First-principles data

Formula, Symmetry, Theory, Result
Ba2Nb5O9, P4/mmm, r2SCAN, percentage lattice strain Δa/a at 1% volume dilatation 0.29; axial strain εc (%) at a volume strain of 1% 0.41
delafossite AgAlO₂, R3̄m, r2SCAN, percentage lattice strain Δa/a at 1% volume dilatation 0.38; axial strain εc (%) at a volume strain of 1% 0.24
monoclinic LiSrFeF₆, P2₁/c, r2SCAN+U, percentage lattice strain Δa/a at 1% volume dilatation 0.22; percent change in lattice parameter b per 1% change in volume 0.34; axial strain εc (%) at a volume strain of 1% 0.44
rhombohedral HgSbAs, R3m, r2SCAN+rVV10, percentage lattice strain Δa/a at 1% volume dilatation 0.00; axial strain εc (%) at a volume strain of 1% 1.00